{"formula": "monoclinic ZrO2", "case": "Hf-Ca pair (Hf_Zr–Ca_Zr)", "xc": "HSE", "remark": "the host may rearrange around Ca_Zr–Hf_Zr(0); the host may rearrange around Ca_Zr(0)", "binding energy of the complex (energy cost of separating the pair) for Ca_Zr (q = 0) + Hf_Zr (q = 0) -> (Ca_Zr-Hf_Zr) (q = 0) [eV]": 0.00}
{"formula": "alpha-quartz SiO2", "case": "vacancy-Zr pair (V_Si–Zr_Si)", "xc": "PBE0", "remark": "Zr_Si–v_Si(-2) can rearrange into a lower defect; Zr_Si–v_Si(-2) may not be converged; Zr_Si–v_Si can rearrange into a lower defect; the host may rearrange around v_Si(-2)", "binding energy of the complex (energy cost of separating the pair) for Zr_Si (q = 0) + V_Si (q = -2) -> (Zr_Si-V_Si) (q = -2) [eV]": 2.55}